low quartz (SiO₂), Fᵢ-Al_Si, charge-state-specific ground-state geometry
functional: HSE06
remark: the supercell may bias an open shell's anisotropy; not checked against measurements
variation in defect formation energy with Fermi level at the top of the valence band, charge state -1, isotropic volume change of -1.5%: 125 meV
variation in defect formation energy with Fermi level at the top of the valence band, charge state -1, isotropic volume change of +1.5%: -129 meV
formation energy at -2% (001) biaxial strain relative to the unstrained crystal, charge state -1, Fermi level at the valence band maximum: 314 meV
formation energy at +2% (001) biaxial strain relative to the unstrained crystal, charge state -1, Fermi level at the valence band maximum: -352 meV
formation enthalpy change of the defect in charge state -1 with uniaxial loading along [100] to -1% strain, preferred orientation, Fermi energy at the valence-band edge: 79 meV
formation enthalpy change of the defect in charge state -1 with uniaxial loading along [100] to +1% strain, preferred orientation, Fermi energy at the valence-band edge: -102 meV

MoI₄ adsorbed on silicon-terminated Mo₃Si(110) after deposition of 17.7 at./nm² of silicon, lateral cell area: 1.35 nm²
functional: RPBE//rev-vdW-DF2
remark: the same calculation in rev-vdW-DF2 missed its lab check on clean surfaces; the surface itself rearranges; it may split as it lands; the search may have missed a lower arrangement of the layer
weakening of adsorption relative to the clean surface (positive if weaker): 0.69 eV

a free-standing (101) film of 6 cation layers cut from tetragonal (P42/nmc) Hf0.5Zr0.5O2, indexed on a 3.6 × 3.6 × 5.2 Å cell, Hf and Zr in alternate planes, bare, doped with 2 Nd for Hf and 1 O vacancy per 45 Å² cell, dopants in the outermost cation layer
functional: PBEsol on r²SCAN+rVV10 geometries
remark: not checked against measurements; the doped film is only metastable
energy of solution of Nd from hexagonal Nd₂O₃, releasing monoclinic HfO₂: -1.038 eV per Nd
change in E_vac(dopant side) − E_vac(far side) due to doping: -0.28 eV

bare tetragonal SrTiO3(001), SrO-ended, ordered monolayer of the alcohol C8H18O (R-OH → RO* + H*, R = octyl, H* on a surface anion), 4.95 molecules per nm², 3 per cell
functional: rev-vdW-DF2
remark: this kind of calculation missed its lab check; such changes were mostly too negative
WF shift vs. uncoated substrate (flat-band vacuum-level step): 1.86 eV

zinc-blende Ge₀.₅Si₀.₅ (#216), point defect Pᵢ, ordered model, q = -1, without phonon-carrier scattering
functional: r²SCAN + T-matrix and Boltzmann transport
remark: this method missed its lab check on dopants that give free carriers; the real, disordered material conducts heat much less well
lattice contribution to the thermal conductivity at 300 K with 1 × 10¹⁷ defects per cm³: 126 W/m-K
κL at 300 K with 1 × 10¹⁸ defects/cm³: 116 W/m-K
κL at 300 K with 1 × 10¹⁹ defects/cm³: 79.5 W/m-K
kph (300 K, defect conc. 1e20 cm⁻³): 29.9 W/m-K

hydroxylated α-Al₂O₃(0001) with a bridging OH density of 15.3 nm⁻², band of the bend of CH bonded to two C (mixed with the C-C stretch of CH bonded to two C; the highest in wavenumber of 9 such; one mode per cell) at the reacting site after the step O-H* + SiPh(OMe)3 → O-SiPh(OMe)2* + MeOH, A_cell = 1.4 nm²
functional: PBEsol
remark: such values missed their lab check in r2SCAN+rVV10; the product may have lower forms
harmonic frequency: 1464 cm^-1

monoclinic ZrO₂ (#14), point defect Se_O, charge +1, spin 1/2, on the O site with 3 Zr at a mean 2.09 Å, about C1 symmetry, nucleus: O with 3 Zr at 2.06 to 2.27 Å, 2.42 Å from the atom with the most spin
functional: HSE06
remark: this charge is never the stable one
smallest-magnitude principal value of the ¹⁷O hyperfine tensor: -11.0 MHz
intermediate-magnitude principal value of the ¹⁷O hyperfine tensor: -11.6 MHz
principal component of A(¹⁷O) with the largest absolute value: -122 MHz
core-polarization contribution to the ¹⁷O isotropic hyperfine coupling constant: 31.9 MHz

decomposition of WO₂Cl₂* to WOCl₂* + O* over silicon-terminated tetragonal WSi₂(112) with preadsorbed tungsten (18.5 atoms/nm²), lateral cell area: 1.24 nm²
functional: optB88-vdW//rev-vdW-DF2
remark: the same calculation in rev-vdW-DF2 missed its lab check on clean surfaces' barriers; the barrier may be too high, as the path starts above the reactants' lowest state; the surface itself rearranges; the layer is metastable; only an estimate, as no saddle converged; the clean surface's value is doubtful; further bonds break past the saddle
TS energy shift, covered minus clean surface, gas-referenced: -4.64 eV

the aqueous cleavage of the Si-O bond of Si(NH2)(OH)2-OSiH3 (a cluster model of silicon oxynitride) by F⁻ with NH4⁺, 3 further explicit waters, etchant at 1 mol/L, its parts already together, associative path
functional: ωB97M-V/SMD//B3LYP-D4
remark: this method missed its lab check
electronic energy of the pre-reaction complex with respect to the separated reactants: -59.1 kJ mol⁻¹
electronic energy of transition state 1 (silicon–fluorine bond formation) referenced to the infinitely separated reactants: -36.8 kJ mol⁻¹
ΔEel(separated reactants → intermediate adduct): -56.6 kJ mol⁻¹
electronic energy of TS2 (Si-O bond cleavage) relative to the separated reactants: -15.9 kJ mol⁻¹
Eel(product complex) − Eel(separated reactants): -80.3 kJ mol⁻¹

oxygen interstitial close to the amorphous Al₂O₃/amorphous In₃GaZn₂O₈ interface, 2.6 Å into amorphous In₃GaZn₂O₈ from interface 2, bonded to 1 O + 1 Zn at charge +1 and to 1 Ga + 1 In + 1 Zn at charge -2
functional: HSE06
remark: one site in one model; a metastable level; the glass itself may hold the carrier; its depth differs with its charge; this method missed its lab check; includes rebonding
mass-weighted displacement ΔQ between charge states 0 and -1: 14.5 amu^½ Å

splitting of surface-bound SiHCl₃ into surface-bound SiHCl₂ and Cl on the Co/Si-terminated (100) face of CoSi already carrying 20.5 adsorbed cobalt atoms per square nanometer, lateral cell area: 1.17 nm²
functional: harmonic transition-state theory on optB88-vdW//rev-vdW-DF2
remark: the same calculation in rev-vdW-DF2 missed its lab check on clean surfaces' barriers; it may split as it lands; further bonds break past the saddle
base-10 logarithm of the forward reaction rate constant in s⁻¹ at 200 °C: 10.0
base-10 logarithm of the forward reaction rate constant in s⁻¹ at 300 °C: 10.4
base-10 logarithm of the forward reaction rate constant in s⁻¹ at 400 °C: 10.7

silicon substituting for aluminum near the interface of amorphous Al₂O₃ on amorphous InGa₃Zn₂O₈, 1.9 Å from interface 2 in a-Al₂O₃, coordinated by 4 O
functional: r2SCAN
remark: one site in one model; shallow levels aren't counted
most stable charge state over the full EF range of the a-InGa₃Zn₂O₈ bandgap: 1 e